Relaxed structures from a DFT study of Ca on Ga's site next to a vacancy of O in Ga2O3 (C2/m)

They can include metastable forms and reference structures, such as a clean host or a free molecule. Learned potentials proposed many of the starting structures, and made any amorphous part.

A periodic cell (CaGa67O101, charge -1), relaxed in DD-r2SCAN (26.5% exact exchange):
169
Lattice="-3.3153 -4.5262 -11.2031 -1.3831 -12.0698 5.6015 -10.7797 6.0349 -5.6015" pbc="T T T"
Ga -13.404 -1.508 -15.15
Ga -13.401 1.51 -15.153
O -12.941 -4.532 -13.397
O -12.955 -1.51 -13.391
O -12.953 1.507 -13.393
Ga -10.096 -2.978 -12.848
Ga -10.083 0.101 -12.844
O -9.107 -4.499 -12.584
O -9.13 -1.456 -12.565
Ga -13.293 -6.041 -12.248
Ga -13.295 -3.023 -12.243
Ga -13.291 0.001 -12.241
O -11.41 -6.046 -11.572
O -5.332 -4.523 -11.571
O -11.43 -3.009 -11.566
O -11.422 0.012 -11.562
O -13.46 -7.547 -10.868
O -7.364 -6.03 -10.868
O -13.46 -4.531 -10.854
O -7.382 -3.022 -10.841
O -13.464 -1.51 -10.846
Ga -11.596 -10.557 -10.154
Ga -11.578 -7.545 -10.179
Ga -5.498 -6.033 -10.157
Ga -11.597 -4.534 -10.162
Ga -5.488 -3.007 -10.176
Ga -11.592 -1.517 -10.163
Ga -11.588 1.506 -10.174
O -3.599 -6.035 -9.854
O -9.708 -4.511 -9.896
O -9.7 -1.514 -9.843
O -9.706 1.487 -9.827
O -9.668 -7.548 -9.71
Ga -8.686 -9.103 -9.58
Ga -8.689 -5.993 -9.583
Ga -8.715 -3.021 -9.551
Ga -8.708 -0.012 -9.554
O -11.931 -12.058 -9.004
O -11.952 -9.047 -9.039
O -5.83 -7.543 -9.004
O -11.953 -6.043 -9.041
O -5.795 -4.508 -9.032
O -11.931 -3.033 -9.011
O -5.836 -1.507 -9.014
O -11.937 -0.009 -9.016
O -11.899 3.021 -9.011
O -8.115 -9.277 -7.896
O -8.115 -5.817 -7.9
O -8.281 -12.108 -7.785
O -8.277 -2.984 -7.791
O -8.266 0 -7.789
Ga -5.406 -10.568 -7.256
Ga -11.487 -8.812 -7.261
Ga -11.486 -6.278 -7.264
Ga -5.4 -4.524 -7.258
Ga -11.464 -3.123 -7.25
Ga -5.39 -1.508 -7.25
Ga -11.474 -0.045 -7.258
Ga -5.383 -7.546 -7.226
Ga -11.466 2.996 -7.246
O -4.405 -12.077 -6.978
O -10.52 -10.418 -6.983
O -4.401 -9.068 -6.977
O -4.4 -6.026 -6.976
O -10.518 -4.672 -6.988
O -4.404 -3.015 -6.968
O -10.509 -1.568 -6.97
O -10.497 1.477 -6.96
O -10.484 4.513 -6.978
Ca -8.696 -7.546 -6.705
Ga -8.613 -13.587 -6.626
Ga -8.599 -10.586 -6.638
Ga -8.596 -4.506 -6.643
Ga -2.513 -3.021 -6.636
Ga -8.609 -1.503 -6.634
Ga -8.6 1.504 -6.633
O -6.717 -13.592 -5.96
O -6.719 -1.494 -5.962
O -6.723 1.509 -5.957
O -6.695 -10.608 -5.943
O -12.824 -9.056 -5.947
O -6.6 -7.546 -5.861
O -12.821 -6.034 -5.947
O -6.694 -4.484 -5.948
O -8.763 -2.992 -5.25
O -8.767 -12.1 -5.241
O -8.735 -9.22 -5.165
O -8.734 -5.87 -5.167
O -2.684 -4.527 -5.241
O -2.685 -1.508 -5.24
O -8.766 0.003 -5.242
O -8.762 3.016 -5.236
Ga -6.873 -12.067 -4.563
Ga -6.879 -9.055 -4.555
Ga -12.961 -7.55 -4.578
Ga -6.88 -6.033 -4.558
Ga -6.878 -3.016 -4.573
Ga -6.888 0.005 -4.564
Ga -6.892 3.026 -4.552
O -11.005 -7.547 -4.361
O -4.974 -15.082 -4.246
O -4.972 -12.083 -4.234
O -4.979 -9.065 -4.21
O -4.982 -6.024 -4.21
O -11.086 -4.513 -4.227
O -4.984 -3.003 -4.228
O -11.066 -1.512 -4.245
O -4.995 0.009 -4.234
O -11.069 1.511 -4.243
Ga -3.982 -13.583 -3.951
Ga -4.014 -7.544 -3.953
Ga -4.007 -4.516 -3.952
Ga -10.082 -3.017 -3.958
Ga -4.005 -1.496 -3.956
Ga -10.095 -0.001 -3.95
Ga -3.998 -10.571 -3.946
Ga -10.083 -9.087 -3.944
Ga -10.081 -6.009 -3.945
O -7.188 -10.579 -3.389
O -7.25 -7.543 -3.389
O -7.186 -4.503 -3.396
O -7.221 -1.505 -3.416
O -7.233 1.516 -3.41
O -3.542 -13.582 -2.186
O -3.559 -10.564 -2.181
O -9.662 -9.057 -2.178
O -3.551 -7.545 -2.189
O -9.651 -6.038 -2.181
O -3.543 -4.514 -2.193
O -9.628 -3.022 -2.198
O -3.548 -1.501 -2.196
O -3.562 1.51 -2.187
Ga -6.768 -1.49 -1.656
Ga -6.761 -10.562 -1.631
Ga -6.775 -7.537 -1.638
Ga -6.754 -4.513 -1.642
O -5.779 -6.03 -1.364
O -11.871 -4.531 -1.367
O -5.783 -12.075 -1.346
O -5.789 -9.045 -1.344
O -5.786 -2.996 -1.316
Ga -3.89 -12.072 -1.031
Ga -3.892 -9.052 -1.037
Ga -9.977 -7.546 -1.03
Ga -3.882 -6.034 -1.048
Ga -9.975 -4.523 -1.039
Ga -3.88 -3.011 -1.043
Ga -3.893 0.003 -1.042
O -2.019 -9.069 -0.36
O -8.113 -7.549 -0.357
O -2.019 -6.045 -0.366
O -8.092 -4.516 -0.364
O -2.013 -3.017 -0.354
O -4.048 -4.526 0.336
O -4.068 -10.557 0.368
O -4.058 -7.546 0.364
O -10.146 -6.037 0.354
Ga -2.189 -10.57 1.029
Ga -2.18 -7.557 1.029
Ga -2.186 -4.529 1.046
O -6.39 -6.059 1.313
O -6.383 -9.053 1.364
Ga -5.394 -10.554 1.653
Ga -5.391 -7.548 1.653
O -2.504 -12.087 2.189
O -2.535 -9.059 2.188
O -2.486 -6.053 2.173
Ga -2.079 -9.058 3.949
Ga -2.07 -12.079 3.953

A periodic cell (CaGa67O101, charge +2, net moment 1 μB), relaxed in r2SCAN:
169
Lattice="-3.3555 -4.5596 -11.2827 -1.3864 -12.1589 5.6413 -10.8701 6.0794 -5.6413" pbc="T T T"
Ga -13.507 1.534 -15.277
O -13.056 -1.479 -13.522
O -13.032 1.55 -13.507
O -13.068 -4.561 -13.439
Ga -10.131 -3.016 -13.015
Ga -10.197 0.004 -12.952
O -9.187 -1.501 -12.661
O -9.231 -4.553 -12.568
Ga -13.434 -2.967 -12.405
Ga -13.4 0.036 -12.35
Ga -13.447 -6.083 -12.288
O -11.514 -2.969 -11.737
O -11.474 -6.088 -11.552
O -5.405 -4.548 -11.611
O -11.527 0.007 -11.643
O -13.495 -7.542 -10.851
O -7.463 -6.072 -10.908
O -7.484 -3.062 -10.895
O -13.56 -1.548 -10.93
O -13.5 -4.649 -10.817
Ga -11.583 -7.821 -10.512
Ga -11.61 -4.363 -10.506
Ga -11.692 -10.702 -10.236
Ga -5.555 -6.069 -10.22
Ga -5.568 -3.038 -10.217
Ga -11.701 -1.449 -10.229
Ga -11.684 1.554 -10.245
O -9.819 -7.585 -9.876
O -3.643 -6.054 -9.917
O -9.8 -1.533 -9.91
O -9.783 1.506 -9.913
O -9.886 -4.609 -9.752
Ga -8.783 -9.129 -9.608
Ga -8.764 -6.092 -9.606
Ga -8.813 -3.05 -9.601
Ga -8.788 -0.011 -9.623
O -12.068 -12.177 -9.082
O -12.003 -9.098 -9.124
O -5.904 -7.589 -9.073
O -5.905 -4.55 -9.061
O -12.005 -3.074 -9.095
O -5.922 -1.521 -9.07
O -12.061 0.031 -9.071
O -12.054 3.059 -9.077
O -8.296 -12.162 -7.853
O -8.292 -9.124 -7.854
O -8.315 -6.065 -7.845
O -8.365 -3.053 -7.831
O -8.323 -0.012 -7.848
Ca -12.049 -6.122 -7.709
Ga -5.456 -13.675 -7.287
Ga -5.452 -10.634 -7.298
Ga -11.518 -9.115 -7.307
Ga -5.452 -7.587 -7.298
Ga -5.393 -4.542 -7.303
Ga -11.604 -2.962 -7.295
Ga -5.441 -1.519 -7.303
Ga -11.58 0.042 -7.299
Ga -11.578 3.058 -7.305
O -10.582 -7.589 -7.073
O -4.462 -12.157 -6.98
O -10.567 -10.657 -7.042
O -4.454 -9.114 -6.997
O -4.432 -6.078 -7.014
O -4.399 -3.011 -7.044
O -10.588 -1.479 -7.017
O -10.579 1.545 -7.012
O -10.572 4.562 -6.999
O -10.594 -4.506 -6.921
Ga -8.672 -13.665 -6.68
Ga -8.661 -10.641 -6.695
Ga -8.73 -7.606 -6.703
Ga -8.61 -4.57 -6.657
Ga -2.494 -3.018 -6.69
Ga -8.678 -1.513 -6.676
Ga -8.67 1.516 -6.704
O -6.791 -13.696 -5.988
O -6.779 -10.647 -5.994
O -12.892 -9.117 -6.013
O -6.785 -7.604 -6.004
O -6.742 -4.549 -6.012
O -6.773 -1.526 -6
O -6.779 1.509 -6.012
O -13.017 -6.063 -5.829
O -8.839 -12.17 -5.284
O -8.837 -9.13 -5.293
O -8.812 -6.075 -5.307
O -2.698 -4.557 -5.297
O -8.812 -3.031 -5.274
O -2.745 -1.547 -5.276
O -8.836 -0.007 -5.275
O -8.831 3.04 -5.306
Ga -6.952 -12.162 -4.59
Ga -6.95 -9.126 -4.606
Ga -13.08 -7.566 -4.564
Ga -6.921 -6.109 -4.619
Ga -6.927 -3.045 -4.605
Ga -6.948 -0.011 -4.614
Ga -6.956 3.031 -4.622
O -11.12 -4.544 -4.418
O -5.018 -15.18 -4.265
O -5.032 -12.166 -4.25
O -5.022 -9.138 -4.256
O -11.17 -7.618 -4.268
O -5.015 -6.093 -4.267
O -5.035 -3.057 -4.251
O -11.15 -1.515 -4.247
O -5.048 -0.006 -4.247
O -11.156 1.524 -4.244
Ga -10.174 -6.107 -4.054
Ga -4.034 -13.676 -3.953
Ga -10.172 -9.135 -3.994
Ga -4.031 -7.614 -3.977
Ga -4.02 -4.571 -3.984
Ga -10.141 -3.02 -3.973
Ga -4.059 -1.532 -3.958
Ga -10.161 0.007 -3.958
Ga -10.173 3.06 -4.016
Ga -4.051 -10.647 -3.936
O -7.293 -4.579 -3.475
O -7.306 1.511 -3.464
O -7.299 -10.645 -3.443
O -7.289 -7.61 -3.444
O -7.299 -1.527 -3.423
O -9.733 -6.1 -2.271
O -3.415 -13.592 -2.21
O -3.44 -10.701 -2.192
O -9.691 -9.135 -2.225
O -3.532 -7.623 -2.209
O -3.583 -4.564 -2.2
O -9.716 -3.04 -2.18
O -3.617 -1.517 -2.18
O -3.62 1.521 -2.185
Ga -6.84 -10.643 -1.674
Ga -6.813 -7.627 -1.676
Ga -6.751 -4.605 -1.747
Ga -6.8 -1.53 -1.672
O -5.829 -12.157 -1.386
O -5.808 -9.144 -1.402
O -5.803 -6.119 -1.387
O -11.953 -4.546 -1.37
O -5.851 -3.06 -1.337
Ga -10.049 -7.621 -1.09
Ga -10.064 -4.621 -1.121
Ga -3.914 -9.121 -1.033
Ga -3.903 -6.095 -1.046
Ga -3.918 -3.051 -1.034
Ga -3.93 0.005 -1.025
Ga -3.981 -12.151 -0.922
O -8.146 -4.642 -0.484
O -8.164 -7.609 -0.382
O -2.04 -3.027 -0.351
O -2.044 -9.107 -0.349
O -2.036 -6.066 -0.347
O -10.204 -6.061 0.329
O -4.147 -10.593 0.377
O -4.085 -7.596 0.364
O -4.101 -4.547 0.369
Ga -2.244 -10.661 1.078
Ga -2.196 -7.596 1.06
Ga -2.202 -4.553 1.058
O -6.445 -9.102 1.374
O -6.431 -6.078 1.357
Ga -5.471 -10.625 1.683
Ga -5.428 -7.596 1.662
O -2.522 -9.128 2.213
O -2.543 -6.078 2.212
O -2.576 -12.143 2.286
Ga -2.085 -12.157 4.034

A periodic cell (CaGa67O101, charge +1), relaxed in r2SCAN:
169
Lattice="-3.3555 -4.5596 -11.2827 -1.3864 -12.1589 5.6413 -10.8701 6.0794 -5.6413" pbc="T T T"
Ga -13.533 1.505 -15.27
O -13.021 -4.581 -13.494
O -13.054 -1.527 -13.497
O -13.038 1.524 -13.505
Ga -10.181 -3.063 -12.935
Ga -10.178 -0.013 -12.939
O -9.189 -4.594 -12.666
O -9.193 -1.536 -12.637
Ga -13.393 -6.087 -12.337
Ga -13.387 -3.053 -12.344
Ga -13.387 0.004 -12.346
O -5.395 -4.576 -11.661
O -11.51 -6.109 -11.62
O -11.528 -3.036 -11.646
O -11.513 0.002 -11.643
O -7.441 -6.111 -10.98
O -13.571 -7.629 -10.939
O -13.573 -4.57 -10.943
O -7.45 -3.068 -10.92
O -13.584 -1.511 -10.937
Ga -11.729 -10.669 -10.207
Ga -11.741 -7.555 -10.164
Ga -5.563 -6.102 -10.237
Ga -11.706 -4.53 -10.238
Ga -5.547 -3.06 -10.248
Ga -11.71 -1.511 -10.232
Ga -11.704 1.53 -10.224
O -9.81 -4.527 -9.966
O -3.647 -6.102 -9.917
O -9.809 -1.528 -9.896
O -9.78 1.513 -9.92
O -9.799 -10.577 -9.831
O -9.777 -7.592 -9.732
Ga -8.771 -6.015 -9.69
Ga -8.792 -3.035 -9.61
Ga -8.848 -0.019 -9.541
O -12.053 -12.172 -9.064
O -12.123 -9.135 -9.104
O -12.116 -6.029 -9.085
O -5.86 -4.571 -9.114
O -12.078 -3.02 -9.076
O -5.881 -1.555 -9.064
O -12.04 0.013 -9.071
O -12.024 3.055 -9.064
O -5.957 -7.632 -9.046
O -8.187 -5.825 -8.003
O -8.367 -12.147 -7.78
O -8.328 -2.978 -7.845
O -8.305 0.016 -7.809
Ga -5.46 -13.678 -7.309
Ga -5.43 -10.663 -7.31
Ga -11.684 -9.135 -7.327
Ga -5.343 -7.608 -7.295
Ga -11.657 -6.042 -7.304
Ga -5.453 -4.564 -7.336
Ga -11.589 -3.019 -7.306
Ga -5.44 -1.527 -7.289
Ga -11.565 0.021 -7.299
Ga -11.53 3.051 -7.3
O -10.568 -10.613 -7.053
O -10.798 -7.6 -7.057
O -4.438 -12.177 -7.027
O -4.41 -9.161 -7.04
Ca -8.656 -7.693 -7.018
O -4.42 -6.059 -7.036
O -10.611 -4.548 -7.039
O -4.452 -3.049 -7.012
O -10.594 -1.502 -7.005
O -10.555 1.527 -7.011
O -10.551 4.577 -7.021
Ga -8.674 -13.75 -6.676
Ga -8.684 -4.535 -6.72
Ga -2.556 -3.045 -6.686
Ga -8.686 -1.502 -6.664
Ga -8.648 1.54 -6.668
Ga -8.777 -10.863 -6.413
O -6.82 -10.636 -6.061
O -6.787 -13.68 -5.994
O -12.946 -9.145 -5.97
O -6.641 -7.653 -5.975
O -12.95 -6.048 -5.968
O -6.762 -4.533 -6.029
O -6.772 -1.505 -5.987
O -6.763 1.535 -5.991
O -8.831 -9.279 -5.296
O -8.827 -6.01 -5.324
O -2.712 -4.57 -5.3
O -8.849 -3.003 -5.295
O -2.714 -1.522 -5.291
O -8.824 0.006 -5.258
O -8.818 3.045 -5.288
O -8.853 -12.273 -5.173
Ga -6.964 -6.118 -4.704
Ga -6.943 -3.027 -4.662
Ga -6.924 -9.125 -4.616
Ga -13.063 -7.59 -4.592
Ga -6.942 -0.005 -4.569
Ga -6.923 3.037 -4.593
Ga -6.909 -12.205 -4.541
O -5.021 -15.208 -4.29
O -5.007 -12.172 -4.285
O -5.019 -9.147 -4.264
O -11.138 -7.584 -4.259
O -11.175 -4.553 -4.253
O -5.035 0.02 -4.27
O -11.171 1.513 -4.258
O -5.066 -6.083 -4.248
O -5.051 -3.039 -4.243
O -11.181 -1.521 -4.238
Ga -4.033 -13.698 -3.971
Ga -4.014 -10.651 -3.97
Ga -10.169 -9.121 -3.993
Ga -4.062 -7.605 -4.005
Ga -10.128 -6.056 -4.012
Ga -4.06 -4.568 -4.03
Ga -10.17 -3.041 -3.977
Ga -4.056 -1.51 -4.01
Ga -10.174 -0.007 -3.973
Ga -10.155 3.026 -3.989
O -7.354 -4.562 -3.555
O -7.257 -10.658 -3.452
O -7.311 -7.599 -3.45
O -7.262 -1.554 -3.415
O -7.278 1.523 -3.428
O -3.542 -4.569 -2.271
O -3.565 -13.68 -2.201
O -3.579 -10.639 -2.192
O -9.685 -9.114 -2.219
O -3.603 -7.601 -2.22
O -9.653 -6.041 -2.211
O -9.663 -3.066 -2.198
O -3.589 -1.535 -2.238
O -3.577 1.5 -2.21
Ga -6.952 -4.577 -1.845
Ga -6.826 -10.632 -1.667
Ga -6.831 -7.582 -1.675
Ga -6.823 -1.561 -1.64
O -5.841 -12.158 -1.382
O -5.848 -9.101 -1.376
O -11.983 -4.557 -1.39
O -5.871 -6.01 -1.318
O -5.869 -3.149 -1.247
Ga -10.029 -7.588 -1.077
Ga -3.877 -6.081 -1.108
Ga -3.843 -3.055 -1.126
Ga -3.921 -0.026 -1.061
Ga -3.943 -12.157 -1.034
Ga -3.943 -9.117 -1.038
Ga -10.103 -4.559 -1.042
O -2.056 -9.095 -0.354
O -8.158 -7.583 -0.355
O -2.033 -6.065 -0.354
O -2.011 -3.048 -0.356
O -8 -4.548 -0.287
O -4.092 -4.553 0.245
O -10.218 -6.065 0.334
O -4.114 -10.614 0.359
O -4.111 -7.559 0.358
Ga -5.88 -4.501 0.614
Ga -2.219 -7.596 1.043
Ga -2.219 -10.632 1.055
Ga -2.215 -4.567 1.061
O -6.405 -9.059 1.406
Ga -5.443 -10.606 1.659
Ga -5.408 -7.524 1.702
O -2.573 -12.16 2.205
O -2.595 -9.107 2.209
O -2.606 -6.069 2.213
Ga -2.092 -12.165 3.966

A periodic cell (CaGa67O101, charge -1), relaxed in r2SCAN:
169
Lattice="-3.3555 -4.5596 -11.2827 -1.3864 -12.1589 5.6413 -10.8701 6.0794 -5.6413" pbc="T T T"
Ga -13.527 -1.519 -15.255
Ga -13.525 1.522 -15.258
O -13.05 -4.566 -13.491
O -13.063 -1.522 -13.485
O -13.062 1.518 -13.488
Ga -10.191 -3 -12.942
Ga -10.177 0.102 -12.938
O -9.194 -4.532 -12.676
O -9.216 -1.466 -12.657
Ga -13.412 -6.086 -12.337
Ga -13.414 -3.045 -12.331
Ga -13.411 0.001 -12.329
O -11.513 -6.09 -11.651
O -5.388 -4.557 -11.65
O -11.532 -3.032 -11.645
O -11.524 0.012 -11.642
O -13.578 -7.602 -10.947
O -7.436 -6.075 -10.947
O -13.579 -4.565 -10.933
O -7.453 -3.045 -10.921
O -13.582 -1.521 -10.925
Ga -11.68 -7.601 -10.25
Ga -11.697 -10.634 -10.225
Ga -5.553 -6.077 -10.228
Ga -11.699 -4.568 -10.232
Ga -5.543 -3.03 -10.247
Ga -11.695 -1.528 -10.234
Ga -11.69 1.517 -10.245
O -9.795 -4.545 -9.963
O -3.639 -6.079 -9.924
O -9.788 -1.524 -9.911
O -9.794 1.499 -9.896
O -9.756 -7.604 -9.764
Ga -8.764 -9.171 -9.643
Ga -8.767 -6.036 -9.645
Ga -8.795 -3.043 -9.617
Ga -8.788 -0.011 -9.62
O -12.044 -12.147 -9.069
O -12.064 -9.113 -9.102
O -5.895 -7.598 -9.068
O -12.065 -6.089 -9.104
O -5.859 -4.541 -9.096
O -12.043 -3.056 -9.075
O -5.902 -1.518 -9.078
O -12.05 -0.009 -9.081
O -12.012 3.043 -9.075
O -8.178 -5.864 -7.953
O -8.179 -9.341 -7.949
O -8.344 -12.197 -7.84
O -8.341 -3.007 -7.846
O -8.331 0 -7.844
Ga -5.457 -10.646 -7.309
Ga -11.582 -8.873 -7.314
Ga -5.436 -7.602 -7.279
Ga -11.58 -6.329 -7.316
Ga -5.451 -4.557 -7.31
Ga -11.561 -3.146 -7.304
Ga -5.441 -1.519 -7.304
Ga -11.572 -0.046 -7.311
Ga -11.564 3.018 -7.299
O -4.448 -12.166 -7.029
O -10.609 -10.496 -7.036
O -4.445 -9.134 -7.029
O -4.443 -6.071 -7.028
O -10.607 -4.707 -7.04
O -4.447 -3.037 -7.018
O -10.599 -1.579 -7.022
O -10.587 1.488 -7.012
O -10.573 4.546 -7.034
Ca -8.773 -7.602 -6.758
Ga -8.688 -13.688 -6.675
Ga -8.675 -10.663 -6.687
Ga -8.672 -4.541 -6.692
Ga -2.541 -3.043 -6.684
Ga -8.685 -1.514 -6.683
Ga -8.675 1.515 -6.682
O -6.777 -13.691 -6
O -6.756 -10.683 -5.984
O -12.929 -9.123 -5.988
O -12.926 -6.079 -5.988
O -6.754 -4.52 -5.989
O -6.778 -1.506 -6.002
O -6.782 1.52 -5.998
O -6.664 -7.602 -5.904
O -8.841 -12.189 -5.281
O -2.713 -4.561 -5.28
O -8.837 -3.014 -5.29
O -2.713 -1.519 -5.279
O -8.841 0.003 -5.281
O -8.837 3.038 -5.276
O -8.81 -9.283 -5.206
O -8.809 -5.919 -5.208
Ga -6.932 -12.156 -4.594
Ga -6.94 -9.121 -4.588
Ga -13.067 -7.606 -4.608
Ga -6.94 -6.078 -4.591
Ga -6.937 -3.038 -4.604
Ga -6.946 0.005 -4.596
Ga -6.95 3.048 -4.584
O -11.094 -7.603 -4.398
O -5.017 -15.192 -4.274
O -5.017 -12.171 -4.262
O -11.176 -4.547 -4.256
O -5.029 -3.026 -4.254
O -11.157 -1.523 -4.274
O -5.039 0.008 -4.263
O -11.159 1.522 -4.271
O -5.024 -9.132 -4.239
O -5.027 -6.069 -4.239
Ga -4.018 -13.682 -3.978
Ga -4.034 -10.648 -3.972
Ga -10.165 -9.153 -3.971
Ga -4.051 -7.6 -3.979
Ga -10.162 -6.054 -3.972
Ga -4.043 -4.55 -3.977
Ga -10.165 -3.04 -3.984
Ga -4.041 -1.508 -3.981
Ga -10.177 -0.001 -3.976
O -7.258 -10.656 -3.415
O -7.32 -7.598 -3.415
O -7.255 -4.536 -3.421
O -7.29 -1.516 -3.44
O -7.303 1.527 -3.434
O -3.564 -13.682 -2.201
O -3.58 -10.641 -2.196
O -9.73 -9.124 -2.194
O -3.573 -7.601 -2.204
O -9.719 -6.083 -2.197
O -3.565 -4.548 -2.208
O -9.696 -3.044 -2.214
O -3.57 -1.513 -2.211
O -3.582 1.521 -2.202
Ga -6.83 -7.592 -1.653
Ga -6.808 -4.546 -1.656
Ga -6.822 -1.501 -1.67
Ga -6.816 -10.64 -1.646
O -5.83 -12.164 -1.358
O -5.836 -9.111 -1.357
O -5.826 -6.075 -1.376
O -11.965 -4.564 -1.379
O -5.834 -3.019 -1.322
Ga -3.914 -6.078 -1.056
Ga -3.912 -3.033 -1.051
Ga -3.922 -12.161 -1.039
Ga -3.924 -9.118 -1.046
Ga -10.056 -7.601 -1.038
Ga -10.054 -4.557 -1.048
Ga -3.924 0.002 -1.05
O -2.034 -9.136 -0.361
O -8.175 -7.604 -0.357
O -2.035 -6.089 -0.366
O -8.154 -4.55 -0.364
O -2.028 -3.039 -0.354
O -4.08 -4.559 0.337
O -4.1 -10.635 0.368
O -4.089 -7.602 0.364
O -10.224 -6.081 0.355
Ga -2.204 -10.648 1.038
Ga -2.195 -7.612 1.037
Ga -2.201 -4.562 1.055
O -6.437 -6.104 1.326
O -6.43 -9.121 1.375
Ga -5.433 -10.633 1.667
Ga -5.43 -7.604 1.667
O -2.53 -12.176 2.204
O -2.561 -9.126 2.203
O -2.51 -6.097 2.188
Ga -2.081 -12.168 3.979
Ga -2.09 -9.125 3.974
